Simulation summary

Compound  Symmetry  Functional  Remark  Density of states within about 0.2 eV of the Fermi energy [states/eV per atom]  Spin polarisation near the Fermi level [%]  Highest spin moment of any atom [μ_B]
Mn2SeTe  Pmmn  LAK  not the ground state  0.080  36.37  4.517